AlSc (space group Pm-3m, No. 221), vacancy-assisted gold migration, substitutional on the Sc site, paired with V_Sc by r2SCAN meta-GGA -> Bader charge of Au (at the transition state) -2.28 e, magnetic moment of Au (at the transition state) 0 μB, relaxation volume (at the transition state) -6.8 Å³, shortest Au-Sc distance (at the transition state) 2.69 Å, shortest Au-Al distance (at the transition state) 2.85 Å
HfC (space group Fm-3m, No. 225), gold diffusing interstitially by r2SCAN meta-GGA -> Bader charge of Au (at the transition state) -0.39 e, magnetic moment of Au (at the transition state) 0 μB, relaxation volume (at the transition state) 29.7 Å³, shortest Au-C distance (at the transition state) 1.99 Å, shortest Au-Hf distance (at the transition state) 2.30 Å